Calculations on an Al interstitial defect in diamond cubic Si (charge +2, spin 1/2, about Td symmetry, nucleus: Si with 4 Si at 2.35 to 2.36 Å, 8.18 Å from the atom with the most spin, mean of 12 alike) with r²SCAN on HSE06 geometries (remark: the isotropic part lacks core polarization) yield an A_iso(²⁹Si) of -2.37 MHz and a silicon-29 dipolar hyperfine coupling constant (A∥ − A_iso)/2 of -0.16 MHz.